Computed values

According to r²SCAN+SOC + Boltzmann transport with a constant mean free path, CeMg2Si2-type BaPd2As2 (crystal structure from r2SCAN) (remark: the same calculation in r2SCAN missed its lab check) has an ordinary low-field Hall coefficient R_H for B ∥ a at 295 K (negative for electrons) of 2.45 ×10⁻¹⁰ m³/C, an ordinary weak-field Hall coefficient at 295 K with the field along the c axis (negative for electron-like carriers) of 0.056 ×10⁻¹⁰ m³/C and an ordinary R_H at 295 K (low-field limit, directional average, negative if electron-like) of 1.65 ×10⁻¹⁰ m³/C. At the r²SCAN-D4//ωB97X-D3(BJ) level, Br atom elimination from LaCl2Br upon gas-phase electron capture to leave the LaCl2⁻ anion (remark: not checked against measurements) shows a 0 K thermochemical limit for the reaction of 3.47 eV.